According to r2SCAN+rVV10, a Si atom (bonded to 2 Cl, and to O of the surface) of intact adsorbed SiCl2 on dimerized Si(100) (2×1) fully covered by OH/H pairs, one per dimer, with the OH groups in line along one side of the row (adsorbed at an areal density of 0.85/nm²) (remark: the surface is metastable, as it has a lower form; at best metastable, as a reacted form is lower) has a smallest bonded Si–Cl distance of 2.16 Å, a largest bonded Si–Cl distance of 2.19 Å, a Si–O bond length to the surface of 1.88 Å and a vertical distance above the highest heavy atom of the adsorbate-free surface of 1.5 Å.